Calculated properties

Formula, Case, Functional, Remark, Result
a-In–Ga–Zn–O with cation ratio In:Ga:Zn = 1:3:6, "Ga atom (neighbours O at 1.81, 1.82 and 1.93 Å; nearest metal Ga at 2.65 Å; 1.89 Å from the defect) with the most spin in its sphere at an O vacancy holding one H (charge 0; as H on metal; the missing O was bonded to 1 In, 2 Ga and 1 Zn; nearest metals Ga at 1.7 Å, Ga at 1.9 Å, Zn at 1.9 Å, In at 2.6 Å and Ga at 3.2 Å)", LAK on r2SCAN geometries, a learned potential made the glass; this form is never the stable one in HSE06, s-orbital spin population in the atom's PAW sphere 0.057 electrons; p-orbital spin population in the atom's PAW sphere 0.089 electrons; d-orbital spin population in the atom's PAW sphere 0.014 electrons
a-In–Ga–Zn–O with cation ratio In:Ga:Zn = 1:3:2, "Ga atom (bonded to 4 O; 3.38 Å from the defect) at interstitial H (charge +1; as a hydroxyl; nearest metals Ga at 2.3 Å, Zn at 2.4 Å, Ga at 3.3 Å, Zn at 3.3 Å and Zn at 3.4 Å)", LAK on r2SCAN geometries, such values missed their lab check; a learned potential made the glass, ⁷¹Ga quadrupole coupling C_Q (eQV_zz/h) 7.3 MHz
glassy InGaZnO4, "O atom (bonded to 2 Ga and 1 Zn at 1.84 to 1.97 Å), defect-free quenched configuration #2", r2SCAN with semicore states, such values missed their lab check; a learned potential made the glass, electric quadrupole coupling constant C_Q of the O-17 nucleus -4.86 MHz
Pca2₁ HfO2 with 6.25% Te on the cation sites, "zero pressure, single Hf30Te2O64 SQS realization, lowest switching path found with all atoms free to move independently, 32 f.u.", r2SCAN+rVV10, not checked against measurements, polarization switching barrier 55.9 meV per formula unit
amorphous SiO2 with an OH coverage of 4.1 nm⁻², "etch step (*O)3Si(OH) + HF(g) + H2O(g) → (*O)2SiF(OH) + *OH + H2O(g) (HF breaking the Si-O back bond, with H2O as the proton's relay), starting geometry around one Si atom: Si-O bonds of 1.59, 1.61, 1.64 and 1.65 Å, in a cell of 1.45 nm²", rev-vdW-DF2//r2SCAN+rVV10, "r2SCAN+rVV10 missed its lab check on barriers; one patch of a glass that a learned potential made; one site of one small amorphous model; the surface is metastable, as it has a lower form", E_a from the adsorbed state 1.04 eV; saddle-point energy relative to the separated reactants -0.33 eV; backward barrier from the adsorbed product state 1.45 eV
α-Ge, "aluminum–nitrogen defect pair (Al_{Ge}–N_{Ge}), -2 charge state, lattice parameters fixed at experimental values", r2SCAN, -, average Bader charge of 2 Ge atoms 2.5 Å from the defect center 0.52 e; q_Bader(Ge) for one atom 2.8 Å from the defect center -0.40 e; q_Bader(Ge) for one atom 3.1 Å from the defect center -0.01 e; average Bader charge of 2 Ge atoms 3.2 Å from the defect center -0.41 e; average Bader charge of 2 Ge atoms 3.8 Å from the defect center -0.02 e; average Bader charge of 2 Ge atoms 3.9 Å from the defect center -0.01 e
amorphous In-Ga-Zn oxide (In:Ga:Zn = 1:1:4), "O atom (bonded to 2 In and 2 Zn; 2.76 Å from the defect) at an O vacancy (charge +2; the missing O was bonded to 1 In, 1 Ga and 1 Zn; nearest metals In at 2.3 Å, Zn at 2.5 Å, Ga at 2.7 Å, In at 3.4 Å and In at 3.5 Å)", LAK on r2SCAN geometries, such values missed their lab check; a learned potential made the glass, electric quadrupole coupling constant C_Q of the O-17 nucleus 2.63 MHz
wurtzite Zn0.67Mg0.33O:Li (8.33% of cation sites) with compensating O vacancies (4.17% of O sites), "0 GPa, Zn28Mg16Li4O46 quasirandom supercell, single configuration", r2SCAN+rVV10, not checked against measurements, static relative permittivity ε_r normal to c at constant strain 7.04; ε_33^S (static) 8.13